crystal; case; functional; remark; result
methylated amorphous SiO2 with 2.8 Si-CH3/nm² and 1.4 OH/nm² (model of SiOCH); "reaction O-H* + Ni(dmap)2 → O-Ni(dmap)* + Hdmap (Ni(dmap)2 = bis(1-dimethylamino-2-propoxo)nickel) at a full inhibitor layer of (dimethylamino)trimethylsilane (bound by SiMe3(NMe2) + H* → SiC3H9* + C2H7N; 0.7 per nm²), 1.45 nm² periodic slab model"; r²SCAN+rVV10; "not checked against measurements; an unconfirmed saddle; one patch of a glass that a learned potential made; the slab may have a lower form"; "transition-state energy relative to the separated reactants -0.14 eV; transition-state energy relative to the adsorbed state 0.75 eV; change in transition-state energy due to the inhibitor (inhibited − uninhibited, most favorable site on each) 0.74 eV"
clean W(110) surface; "MoF6 adsorbed on a full inhibitor layer of aniline (bound by aniline → C6H6N* + ½ H2; 2.7 per nm²), less one molecule per cell,, 1.48 nm² periodic slab model"; r²SCAN+rVV10; not checked against measurements; molecular adsorption energy (negative if bound) -4.85 eV
clean Mo(110) surface; "MoF6 adsorbed on a full inhibitor layer of butylphosphonic acid (bound by BuPO3H2 → PC4H10O3* + ½ H2; 5.9 per nm²), less one molecule per cell,, 1.54 nm² periodic slab model"; r²SCAN+rVV10; "the adsorbed precursor is ionized, so this holds only at about one per cell; the reference layer relaxed to a lower form"; "minimum Mo(molecule)–H(inhibitor) distance 2.90 Å; z(Mo, precursor) − z(top heavy atom, undisturbed layer) 1.0 Å; net charge of the adsorbed molecule by Bader charge analysis -0.90 e"
bare TiN(100) surface; "reaction MoCl5 → MoCl4* + Cl* at a full inhibitor layer of 1,3-diisopropylimidazol-2-ylidene (bound by IiPr → C9H15N2* + ½ H2; 1.7 per nm²), A = 1.78 nm², P = 10 Pa"; transition-state theory on optB88-vdW//r²SCAN+rVV10; "not checked against measurements; its electronic state is in doubt; no saddle was found; the product can fall back, so it assumes a further step that takes 1 s; the products lie above the transition state; with estimated vibrations"; "log₁₀ of the net reaction rate per surface site (s⁻¹) at 250 °C, side reactions ignored -7.0; log₁₀ of the net reaction rate per surface site (s⁻¹) at 400 °C, side reactions ignored -5.5; log₁₀ of the net reaction rate per surface site (s⁻¹) at 550 °C, side reactions ignored -4.5"
amorphous HfO2 with 6.7 OH per 100 Å² of surface; "trimethylgallium adsorbed on a full inhibitor layer of aniline (bound by aniline + OH* → C6H6N* + H2O; 4.2 per nm²), A = 1.19 nm², P = 10 Pa"; transition-state theory on rev-vdW-DF2//r²SCAN+rVV10; "not checked against measurements; one patch of a glass that a learned potential made; with estimated vibrations"; lg θeq for molecular adsorption at 250 °C, with no reactions considered -8.5
Ru(0001) surface covered by a quarter monolayer of oxygen on hcp sites in a (2×2) pattern; "reaction Hf(OtBu)4 → C16H35HfO4* + H* (by C-H scission, on the surface's metal atoms; Hf(OtBu)4 = tetrakis(tert-butoxo)hafnium), 1.76 nm² periodic slab model"; r²SCAN+rVV10; "not checked against measurements; other bonds change too"; ΔE, separated reactants → adsorbed products, annealed surface -2.22 eV
clean Cu(111) surface; "tricarbonyl(trimethylenemethane)ruthenium adsorbed on a full inhibitor layer of HCOOH (bound by HCOOH → CHO2* + ½ H2; 6.7 per nm²), A = 1.48 nm², P = 10 Pa"; transition-state theory on optB88-vdW//r²SCAN+rVV10; "not checked against measurements; with estimated vibrations"; lg θeq for molecular adsorption at 250 °C, with no reactions considered -8.5